LaYAu4 (space group P4/mmm)
functional: r²SCAN
density of states within about 0.2 eV of the Fermi level: 0.447 states/eV per atom

Y-Sc compound YSc₈ (space group #139)
functional: r²SCAN
density of states within about 0.2 eV of the Fermi level: 1.909 states/eV per atom

Hf-Mn compound Hf₄Mn (space group #87)
functional: HSE06
density of states within about 0.2 eV of the Fermi level: 0.639 states/eV per atom

L12 ScRh₃
functional: LDA
density of states within about 0.2 eV of the Fermi level: 0.936 states/eV per atom
mean Fermi velocity: 3.937 10⁵ m/s

scandium indium selenide Sc₂InSe (space group #166), (11-20) surface, 3.6 Å thin film
functional: HSE06
density of states within about 0.2 eV of the Fermi level: 0.565 states/eV per atom

La-Ag-Al compound La₄AgAl (space group #123), (110) surface, 10.9 Å thin film
functional: vdW-DF-cx
density of states within about 0.2 eV of the Fermi level: 1.299 states/eV per atom

Zr-In compound ZrIn₃ (space group #139), (100) surface, 6.3 Å thin film
functional: HSE06
remark: doubtful
density of states within about 0.2 eV of the Fermi level: 0.542 states/eV per atom

yttrium gold telluride Y₅AuTe₄, thin (001)-oriented layer, ~9 Å thick, indexed on the ordered crystal's axes, outermost Y replaced by In
functional: r²SCAN
density of states within about 0.2 eV of the Fermi level: 0.372 states/eV per atom

Ca-Y-Pd compound CaY₂Pd (space group #123), (110) surface, 10.0 Å thin film
functional: PBEsol
remark: doubtful
density of states within about 0.2 eV of the Fermi level: 1.062 states/eV per atom

manganese nickel phosphide MnNiP (space group #129)
functional: r2SCAN+rVV10
density of states within about 0.2 eV of the Fermi level: 0.612 states/eV per atom
spin polarisation near the Fermi level: 16.66 %
largest spin moment on one atom: 3.677 μB

Mg4PdAu2 (space group R-3m), (0001) surface, 14.6 Å film
functional: SOGGA
density of states within about 0.2 eV of the Fermi level: 0.372 states/eV per atom

zirconium niobium ruthenium carbide ZrNbRuC (space group #187)
functional: r²SCAN
density of states within about 0.2 eV of the Fermi level: 0.582 states/eV per atom